Calculated properties

Q: What does HSE06-D3(BJ)//r²SCAN+rVV10 give for the reaction O-H* + O-Al(OMe)2* → (O)2Al(OMe)* + MeOH (later ligand exchange; following O-H* + Al(OMe)3 → O-Al(OMe)2* + MeOH; the grafted Al is bonded to one O and one OH of the surface) on amorphous SiO2 with 4.1 OH per nm² (1.45 nm² cell) (remark: r2SCAN+rVV10 missed its lab check on barriers; one patch of a glass that a learned potential made)?
A: The activation barrier is 0.14 eV, the reverse barrier (from the adsorbed products) is 0.26 eV and the overall barrier (largest rise from any state to a later one, desorption included) is 1.70 eV.